{"formula": "low-density amorphous InGaZnO4 (5.53 g/cm³)", "case": "In atom (bonded to 6 O at 2.04 to 2.61 Å), defect-free, quenched sample 7", "xc": "LAK on r²SCAN geometries", "remark": "such values missed their lab check, which had only other elements; a learned potential made the glass", "¹¹⁵In quadrupolar coupling constant C_Q [MHz]": 181}